Q: What does r2SCAN+rVV10 give for AuGeAs (space group No. 9) (nonmagnetic calculation)?
A: The ρ_calc is 8.96 g/cm³ and the energy of cohesion is 3.76 eV/atom.

Task: estimate the r2SCAN+rVV10 result for MgGeBi2 (space group No. 164).
Answer: ρ_calc 7.58 g/cm³, formation energy ΔE_cp relative to the most competing phases 82 meV per atom, energy of cohesion 2.79 eV/atom and Fermi-level density of states 0.09 per eV per atom